First-principles data

HfSeS (P3m1), free holes by HSE06+SOC → maximum S²σ/τ at 300 K for abs(S) ≥ 100 μV/K 5.4 ×10¹⁰ W/(m K² s)
AgHfVO5 (C2/c), electrons by r2SCAN+SOC → maximum S²σ/τ at 300 K 8.2 ×10¹⁰ W/(m K² s), maximum S²σ/τ at 600 K 15 ×10¹⁰ W/(m K² s), maximum S²σ/τ at 900 K 16 ×10¹⁰ W/(m K² s)
weberite-type La<sub>3</sub>NbO<sub>7</sub> (Pnma), free holes by HSE06+SOC → maximum S²σ/τ at 300 K 8.4 ×10¹⁰ W/(m K² s), maximum S²σ/τ at 600 K 14 ×10¹⁰ W/(m K² s), maximum S²σ/τ at 900 K 15 ×10¹⁰ W/(m K² s)
cubic NiP2 (Pa-3), holes by HSE06+SOC → maximum S²σ/τ at 300 K 26 ×10¹⁰ W/(m K² s), maximum S²σ/τ at 600 K 89 ×10¹⁰ W/(m K² s), maximum S²σ/τ at 900 K 150 ×10¹⁰ W/(m K² s)